| crystal | symmetry | case | method | remark | result |
|---|---|---|---|---|---|
| Fe1 Si1 Y1 | P4/nmm, No. 129 | - | rev-vdW-DF2 | - | density of states N(E) averaged over approximately EF ± 0.2 eV 0.950 states/eV per atom |
| Ge1 In1 La4 | P21/m, No. 11 | neutral lanthanum vacancy (V_La) (next to 2 Ge and 1 In), supercell of 24 atoms | r²SCAN | - | average displacement of first-nearest-neighbor atoms away from the defect site -0.161 Å; greatest distance moved by any host atom 1.294 Å |
| Al1 C3 Cr2 Ti2 | P63/mmc, No. 194 | - | PBEsol+DMFT | - | largest long-lived d-shell local moment in the paramagnetic state 0.625 μB; largest instantaneous d-shell moment m_inst 2.003 μB |
| Mn1 Pd4(001) surface | I4/m, No. 87 | 3.9 Å thick film | r²SCAN | not the ground state | density of states N(E) averaged over approximately EF ± 0.2 eV 0.939 states/eV per atom; spin polarization ratio near the Fermi energy -1.52 %; maximum atom-resolved spin moment 4.406 μB |
| Co4 Ga3 V1(100) surface | I4/mmm, No. 139 | 10.0 Å thick film | r²SCAN | doubtful: the cell isn't fully relaxed | work function φ 4.70 eV |
| Ag1 As1 Mn2 Te4 | I-42m, No. 121 | - | TM | not the ground state | maximum atom-resolved spin moment 4.201 μB |
| Ca1 In1 O4 Sc1 | Cmc21, No. 36 | - | r2SCAN+rVV10 | doubtful: it includes the strain energy of another functional's geometry | energy of mixing ΔE_mix (reference states: CaSc2O4 and CaIn2O4, both in space group Cmcm) 15.51 meV/atom |
| Co3 Ga1 Ti2(10-10) surface | P-3m1, No. 164 | 10.6 Å thick film | MS-PBEl | doubtful: it includes the strain energy of another functional's geometry | surface energy per unit area 2.63 J/m^2 |
| Ca1 Tl3(111) surface | Pm-3m, No. 221 | 16.5 Å thick film | MACE-MPA-0 (machine-learned potential) | - | surface energy per unit area 0.36 J/m^2 |
| Ag1 Bi2 F1 O3(010) surface | P21/m, No. 11 | 8.9 Å thick film | HSE | - | average nearest-neighbor distance 2.140 Å; geometric slab thickness excluding atomic radii 7.921 Å; closest atom–atom distance 2.051 Å |
| Ca6 O24 Sb1 Ti11 | Cm, No. 8 | - | SG4 | - | density of states N(E) averaged over approximately EF ± 0.4 eV 0.399 states/eV per atom |
| Fe4 Ga1 Ti5 | P4/mmm, No. 123 | neutral antisite iron on the titanium sublattice (Fe_Ti) (site 3 of 3), supercell of 40 atoms | r²SCAN | - | density of states N(E) averaged over approximately EF ± 0.4 eV 0.478 states/eV per atom; spin polarization ratio near the Fermi energy 19.06 %; total spin magnetic moment of the cell 5.585 μB; maximum atom-resolved spin moment 2.828 μB |
| Mn2Co4Ga2C | I4/mmm | (101) surface, 4.2 Å film | HSE | - | magnetic moment per atom 1.54 μB per atom |
| ordered Cs0.5Na0.5MgSb | P4mm, No. 99 | - | HSE | - | theoretical width of the largest electronic gap close to EF 1.397 eV; theoretical highest occupied to lowest unoccupied eigenvalue gap 1.397 eV |
| SrNiSi | P213 | - | r²SCAN | - | theoretical electronic band gap 0.00 eV |
| InRhF6 | C2/m | sheet, 2 layers | rVV10 | - | valence band maximum below the vacuum level 7.52 eV |